Calculated properties

DFT (r2SCAN) run on YMnInS3 (Cmcm, orthorhombic) finished: distance to the convex hull = 96 meV/atom, cohesive energy E_c = 4.50 eV per atom, ρ_calc = 3.97 g/cm³
r2SCAN shifted to the HSE06 gap run on LiRuF4 (P21/c) finished: direct optical absorption onset E_onset at 1 μm⁻¹ = 2.86 eV, computed optical absorption onset relative to E_g = 0.03 eV, direct optical absorption onset E_onset at 10 μm⁻¹ = 2.90 eV, 589 nm absorption coefficient due to k-conserving transitions = 0.00 per μm, ideal solar cell efficiency for a 0.5 μm thick absorber with direct absorption only = 5.9 %
DFT (r2SCAN) run on Mg8In2Ga (Immm, orthorhombic) finished: indium electric field gradient (V_zz) = -2.13 ×10²¹ V/m², η of the EFG at In = 0.40, magnitude of C_Q(In) = 39.8 MHz, highest nuclear quadrupole resonance frequency of indium = 6.55 MHz, gallium electric field gradient (V_zz) = 4.30 ×10²¹ V/m², η of the EFG at Ga = 0.92
r2SCAN shifted to the HSE06 gap run on Li4GeSiO6 (C2, monoclinic) finished: direct optical absorption onset E_onset at 1 μm⁻¹ = 7.47 eV, computed optical absorption onset relative to E_g = 0.26 eV, direct optical absorption onset E_onset at 10 μm⁻¹ = 7.73 eV, 589 nm absorption coefficient due to k-conserving transitions = 0.00 per μm, ideal solar cell efficiency for a 0.5 μm thick absorber with direct absorption only = 0.0 %